Calculated properties

| formula | system | theory | remark | log10 of net reaction events per site per second at 150 °C, disregarding competing reactions | log10 of net reaction events per site per second at 250 °C, disregarding competing reactions | log10 of net reaction events per site per second at 350 °C, disregarding competing reactions |
|---|---|---|---|---|---|---|
| bare (0001) face of ruthenium | reaction [C4H9S]* + AlCl3 → Cl* + [C4H9S]AlCl2* at a full inhibitor layer of butanethiol (bound by BuSH → C4H9S* + ½ H2; 5.7 per nm²), less one molecule per cell,, 1.57 nm² cell, gas at 10 Pa | transition-state theory on rev-vdW-DF2//r²SCAN+rVV10 | not checked against measurements; a higher saddle may lie on the way; an unconfirmed saddle; the product can fall back, so it assumes a further step that takes 1 s; the separated products may be too high; with estimated vibrations | -7.9 | -6.4 | -5.4 |
| amorphous SiO₂ surface with an OH density of 4.1 nm⁻² | reaction [C2H3O2]* + Ru(PhEt)(Et-chd) → [C2H3O2]Ru(PhEt)* + Et-chd (Ru(PhEt)(Et-chd) = (1-ethyl-1,4-cyclohexadiene)(ethylbenzene)ruthenium) at a full inhibitor layer of acetic acid (bound by AcOH + OH* → C2H3O2* + H2O; 3.4 per nm²), less one molecule per cell,, 1.45 nm² cell, gas at 10 Pa | transition-state theory on optB88-vdW//r²SCAN+rVV10 | not checked against measurements; crowded by its periodic images; from a constrained structure, not a true saddle; one patch of a glass that a learned potential made; the products lie above the transition state; the slab has a lower form; with estimated vibrations | -19.7 | -16.2 | -13.9 |